[r²SCAN+U] K2TiF5 [Pmmm]: ΔEf = -3.4 eV/atom